DFT results

According to rev-vdW-DF2, the reaction Ni(tmeda)Cl2(g) + 1/2 N2H4(g) → Ni(s) + tmeda(g) + 1/2 N2(g) + 2 HCl(g) (tmeda: tetramethylethylenediamine) (remark: this method missed its lab check, putting depositions too far uphill) has an electronic reaction energy of 0.54 eV, a reaction free energy with each gas at 1 bar (200 °C) of -1.29 eV, a reaction free energy with each gas at 1 bar (300 °C) of -1.59 eV and a reaction free energy with each gas at 1 bar (400 °C) of -1.91 eV. At the optB88-vdW//rev-vdW-DF2 level, the reaction RuCp2(g) + chd(g) → Ru(s) + C6H6(g) + 2 CpH(g) (chd: 1,3-cyclohexadiene) (remark: this method missed its lab check, putting depositions too far uphill) shows an electronic reaction energy of -0.23 eV. At the r2SCAN+rVV10//rev-vdW-DF2 level, the reaction W((CH3)3CN)2(N(CH3)2)2(g) + CH3CH(CH3)OH(g) → W(s) + 2 CH3C(CH3)NH(g) + CH3C(CH3)O(g) + 2 CH3NCH2(g) + 2 CH4(g) (remark: this method missed its lab check, putting depositions too far uphill) shows an electronic reaction energy of 3.28 eV, a reaction free energy with each gas at 1 bar (200 °C) of -1.05 eV, a reaction free energy with each gas at 1 bar (300 °C) of -1.86 eV and a reaction free energy with each gas at 1 bar (400 °C) of -2.65 eV. According to r2SCAN+rVV10//rev-vdW-DF2, the reaction NiCp(NO)(g) + 2 SiH3N(CH3)2(g) → NiSi2(s) + 3/5 CpH(g) + C2H2(g) + 3 HCN(g) + CO(g) + 36/5 H2(g) (remark: this method missed its lab check, putting depositions too far uphill) has an electronic reaction energy of 7.26 eV, a reaction free energy with each gas at 1 bar (200 °C) of -0.30 eV, a reaction free energy with each gas at 1 bar (300 °C) of -1.59 eV and a reaction free energy with each gas at 1 bar (400 °C) of -2.90 eV. According to RPBE//rev-vdW-DF2, the reaction ZrCpCl3(g) + 7 SiH3Cl(g) → ZrSi2(s) + CpH(g) + 5 SiCl2(g) + 10 H2(g) (remark: this method missed its lab check, putting depositions too far uphill) has an electronic reaction energy of 7.75 eV, a reaction free energy with each gas at 1 bar (200 °C) of 2.56 eV, a reaction free energy with each gas at 1 bar (300 °C) of 1.59 eV and a reaction free energy with each gas at 1 bar (400 °C) of 0.62 eV. According to optB88-vdW//rev-vdW-DF2, the net deposition reaction HfBr4 (g) + 2 SiH4 (g) -> HfSi2 (s) + 2 H2 (g) + 4 HBr (g) (remark: this method missed its lab check, putting depositions too far uphill) has an electronic reaction energy of 4.00 eV, a reaction free energy with each gas at 1 bar (200 °C) of 2.25 eV, a reaction free energy with each gas at 1 bar (300 °C) of 1.91 eV and a reaction free energy with each gas at 1 bar (400 °C) of 1.58 eV. According to optB88-vdW//rev-vdW-DF2, the reaction ZrCpCl3(g) + 2 [AlCl3]2(g) + 13/2 H2(g) → ZrAl3(s) + AlCl3(g) + CpH(g) + 12 HCl(g) (remark: this method missed its lab check, putting depositions too far uphill) has an electronic reaction energy of 16.30 eV, a reaction free energy with each gas at 1 bar (200 °C) of 13.05 eV, a reaction free energy with each gas at 1 bar (300 °C) of 12.38 eV and a reaction free energy with each gas at 1 bar (400 °C) of 11.73 eV. At the r2SCAN+rVV10//rev-vdW-DF2 level, the reaction 2 Cu(s) + N2O(g) → Cu2O(s) + N2(g) (remark: not checked against measurements) shows an electronic reaction energy of -1.89 eV, a reaction free energy with each gas at 1 bar (200 °C) of -1.95 eV, a reaction free energy with each gas at 1 bar (300 °C) of -1.95 eV and a reaction free energy with each gas at 1 bar (400 °C) of -1.96 eV. According to optB88-vdW//rev-vdW-DF2, the reaction 2 [AlH(CH3)2]2(g) + 1/4 [CuCl]4(g) → CuAl(s) + 2 Al(CH3)3(g) + Al(CH3)2Cl(g) + 2 H2(g) (remark: this method missed its lab check, putting depositions too far uphill) has an electronic reaction energy of -0.25 eV, a reaction free energy with each gas at 1 bar (200 °C) of -2.22 eV, a reaction free energy with each gas at 1 bar (300 °C) of -2.59 eV and a reaction free energy with each gas at 1 bar (400 °C) of -2.97 eV. According to rev-vdW-DF2, the reaction Pt(CH3)2(cod)(g) + 25/4 O2(g) → Pt(s) + 10 CO(g) + 13/2 H2(g) + 5/2 H2O(g) (cod: 1,5-cyclooctadiene) (remark: this method missed its lab check, putting depositions too far uphill) has an electronic reaction energy of -12.72 eV, a reaction free energy with each gas at 1 bar (200 °C) of -22.59 eV, a reaction free energy with each gas at 1 bar (300 °C) of -24.30 eV and a reaction free energy with each gas at 1 bar (400 °C) of -26.02 eV. According to rev-vdW-DF2, the reaction TaH3Cp2(g) + 3 SiH2Cl2(g) → TaSi2(s) + SiCl2(g) + 5 C2H2(g) + 5/2 H2(g) + 4 HCl(g) (remark: this method missed its lab check, putting depositions too far uphill) has an electronic reaction energy of 14.42 eV, a reaction free energy with each gas at 1 bar (200 °C) of 7.77 eV, a reaction free energy with each gas at 1 bar (300 °C) of 6.53 eV and a reaction free energy with each gas at 1 bar (400 °C) of 5.27 eV. According to RPBE//rev-vdW-DF2, the reaction 13 AlH(CH3)2(g) + [NiCl2]2(g) → Ni2Al3(s) + 6 Al(CH3)3(g) + 4 Al(CH3)2Cl(g) + 13/2 H2(g) (remark: this method missed its lab check, putting depositions too far uphill) has an electronic reaction energy of -14.22 eV, a reaction free energy with each gas at 1 bar (200 °C) of -13.84 eV, a reaction free energy with each gas at 1 bar (300 °C) of -13.83 eV and a reaction free energy with each gas at 1 bar (400 °C) of -13.81 eV. According to r2SCAN+rVV10//rev-vdW-DF2, the reaction Cu(hfac)2(g) + 7 N2O(g) → Cu(s) + 5/2 CF4(g) + 7/2 CO2(g) + 4 CO(g) + 7 N2(g) + 2 HF(g) (hfac: hexafluoroacetylacetonate) (remark: this method missed its lab check, putting depositions too far uphill) has an electronic reaction energy of -15.46 eV, a reaction free energy with each gas at 1 bar (200 °C) of -24.31 eV, a reaction free energy with each gas at 1 bar (300 °C) of -25.99 eV and a reaction free energy with each gas at 1 bar (400 °C) of -27.66 eV. According to rev-vdW-DF2, the reaction Mo(CH2CHCH2)Cp(CO)2(g) + 1/5 NH3(g) → Mo(s) + 13/5 CH2CCH2(g) + 1/5 HCN(g) + 2 CO(g) (remark: this method missed its lab check, putting depositions too far uphill) has an electronic reaction energy of 5.89 eV, a reaction free energy with each gas at 1 bar (200 °C) of 2.63 eV, a reaction free energy with each gas at 1 bar (300 °C) of 2.03 eV and a reaction free energy with each gas at 1 bar (400 °C) of 1.44 eV. At the optB88-vdW//rev-vdW-DF2 level, the reaction 3/7 Mo5Si3(s) + Si3H8(g) → 15/7 MoSi2(s) + 4 H2(g) (remark: not checked against measurements) shows an electronic reaction energy of -1.86 eV, a reaction free energy with each gas at 1 bar (200 °C) of -3.22 eV, a reaction free energy with each gas at 1 bar (300 °C) of -3.46 eV and a reaction free energy with each gas at 1 bar (400 °C) of -3.72 eV. According to rev-vdW-DF2, the reaction Ir(hfac)(CO)2(g) + 1/2 Si2H6(g) → Ir(s) + SiH3OC(CF3)(CHC(CF3)(O))(g) + 2 CO(g) (hfac: hexafluoroacetylacetonate) (remark: this method missed its lab check, putting depositions too far uphill) has an electronic reaction energy of 0.80 eV, a reaction free energy with each gas at 1 bar (200 °C) of -0.40 eV, a reaction free energy with each gas at 1 bar (300 °C) of -0.64 eV and a reaction free energy with each gas at 1 bar (400 °C) of -0.87 eV. According to rev-vdW-DF2, the reaction Rh(C2H4)2(acac)(g) + 7 NH3(g) → Rh(s) + 7 HCN(g) + 2 CO(g) + 29/2 H2(g) (acac: acetylacetonate) (remark: this method missed its lab check, putting depositions too far uphill) has an electronic reaction energy of 17.89 eV, a reaction free energy with each gas at 1 bar (200 °C) of 4.62 eV, a reaction free energy with each gas at 1 bar (300 °C) of 2.56 eV and a reaction free energy with each gas at 1 bar (400 °C) of 0.47 eV. According to r2SCAN+rVV10//rev-vdW-DF2, the reaction TiCl4(g) + 5/2 SiH3N(CH3)2(g) → TiSi2(s) + 5/2 CH3NCH2(g) + 1/2 SiCl2(g) + 7/2 H2(g) + 3 HCl(g) (remark: this method missed its lab check, putting depositions too far uphill) has an electronic reaction energy of 7.14 eV, a reaction free energy with each gas at 1 bar (200 °C) of 2.96 eV, a reaction free energy with each gas at 1 bar (300 °C) of 2.22 eV and a reaction free energy with each gas at 1 bar (400 °C) of 1.46 eV. At the RPBE//rev-vdW-DF2 level, the reaction 1.362 W(s) + CO(g) → 0.02128 W17O47(s) + WC(s) (remark: not checked against measurements) shows an electronic reaction energy of -2.03 eV, a reaction free energy with each gas at 1 bar (200 °C) of -1.10 eV, a reaction free energy with each gas at 1 bar (300 °C) of -0.91 eV and a reaction free energy with each gas at 1 bar (400 °C) of -0.72 eV. At the RPBE//rev-vdW-DF2 level, the reaction Mo(PF3)6(g) + 4 SiH2I2(g) → MoSi2(s) + 2 SiI4(g) + 6 PF3(g) + 4 H2(g) (remark: this method missed its lab check, putting depositions too far uphill) shows an electronic reaction energy of 0.71 eV, a reaction free energy with each gas at 1 bar (200 °C) of -4.41 eV, a reaction free energy with each gas at 1 bar (300 °C) of -5.36 eV and a reaction free energy with each gas at 1 bar (400 °C) of -6.30 eV. At the rev-vdW-DF2 level, the reaction Co(tmeda)Cl2(g) + 2/3 NH3(g) → Co(s) + CH3N(CH3)CHCHN(CH3)CH3(g) + H2(g) + 1/3 N2(g) + 2 HCl(g) (tmeda: tetramethylethylenediamine) (remark: this method missed its lab check, putting depositions too far uphill) shows an electronic reaction energy of 2.21 eV, a reaction free energy with each gas at 1 bar (200 °C) of -0.03 eV, a reaction free energy with each gas at 1 bar (300 °C) of -0.40 eV and a reaction free energy with each gas at 1 bar (400 °C) of -0.76 eV. At the RPBE//rev-vdW-DF2 level, the reaction Ru(EtCp)2(g) + Al(C2H5)3(g) → RuAl(s) + 7/2 CH3CCH(g) + 19/4 C2H4(g) (remark: this method missed its lab check, putting depositions too far uphill) shows an electronic reaction energy of 6.69 eV, a reaction free energy with each gas at 1 bar (200 °C) of 1.16 eV, a reaction free energy with each gas at 1 bar (300 °C) of 0.12 eV and a reaction free energy with each gas at 1 bar (400 °C) of -0.90 eV. According to r2SCAN+rVV10//rev-vdW-DF2, the reaction TiCpCl3(g) + 1/2 H2(g) + NH3(g) → TiN(s) + CpH(g) + 3 HCl(g) (remark: this method missed its lab check, putting depositions too far uphill) has an electronic reaction energy of 2.12 eV, a reaction free energy with each gas at 1 bar (200 °C) of 0.96 eV, a reaction free energy with each gas at 1 bar (300 °C) of 0.77 eV and a reaction free energy with each gas at 1 bar (400 °C) of 0.59 eV. According to RPBE//rev-vdW-DF2, the reaction 5 MoO2Cl2(g) + 18 SiH3N(CH3)2(g) → Mo5Si3(s) + 18 HN(CH3)2(g) + 5 SiCl2(g) + 10 SiO(g) + 18 H2(g) (remark: this method missed its lab check, putting depositions too far uphill) has an electronic reaction energy of 14.89 eV, a reaction free energy with each gas at 1 bar (200 °C) of -2.21 eV, a reaction free energy with each gas at 1 bar (300 °C) of -5.73 eV and a reaction free energy with each gas at 1 bar (400 °C) of -9.24 eV.